orthorhombic RbCdScSe₃ (Cmcm, no. 63) by r2SCAN+rVV10 => formation energy -1.4 eV per atom
monoclinic NaTiO(PO₄) (C2/c, no. 15) by DFT (r2SCAN) => volume 11 Å³ per atom
orthorhombic Dy₃Hg₃Sn₂ (Cmcm, no. 63) by a learned potential, Reuss's bound at 300 K, on a structure that the potential relaxed and DFT didn't => Reuss bulk modulus at 300 K by a learned potential 66.8 GPa
monoclinic Ag₂HgAl₂Se₅ (Cm, no. 8) by DFT (r2SCAN) => formation energy -0.6 eV per atom
orthorhombic HgBrF (Pmmn, no. 59) by r2SCAN, of the electrons alone => birefringence 0.504, refractive index 2.006
hexagonal RaMo₃Se₃ (P6₃/m, no. 176) by r2SCAN+rVV10 => density 7.72 g/cm³, energy above competing phases 24 meV/atom, cohesive energy 4.92 eV/atom
tetragonal ReGe₂ (I4/mmm, no. 139) by DFT (r2SCAN) => calculated band gap 0.0 eV
KSrCeSbO6 (R3) by hybrid DFT (HSE06) => calculated least direct gap 4.09 eV
hexagonal SrCu₂Si (P6₃/mmc, no. 194) by DFT (r2SCAN) => formation energy -0.3 eV per atom
CaOs2P2 (I4/mmm) by DFT (PBEsol) => phonon-limited resistivity at 300 K 21 μΩ cm
orthorhombic Be₂Os(CN)₆ (Immm, no. 71) by r2SCAN+rVV10 => magnetic moment 0.0 μB per atom
orthorhombic Cs₂CaSiTe₄ (Fddd, no. 70) by r2SCAN+rVV10 => magnetic moment 0.0 μB per atom
monoclinic Na₂SO₄·H₂O (P2₁, no. 4) by hybrid DFT (HSE06) => calculated band gap 6.4 eV
NaNiTe (P4/nmm) by r2SCAN+rVV10 => shear modulus 24.1 GPa, Young's modulus 61.2 GPa
gamma-stannous fluoride (P4₁2₁2, no. 92) by an independent-particle absorption spectrum (r2SCAN+rVV10, shifted to HSE06's gap) (remark: by direct transitions alone, 0.70 eV above the indirect gap) => photon energy at which absorption reaches 1 per μm 4.87 eV
monoclinic Rb₂HfI₆ (P2₁/c, no. 14) by r2SCAN+rVV10 => magnetic moment 0.0 μB per atom